Computed values

SrMg2Ir4Si4 (I-42m), at 7.5 GPa
functional: MS0
near-Fermi-level density of states (DOS, window half-width ≈ 0.4 eV): 0.374 states/eV per atom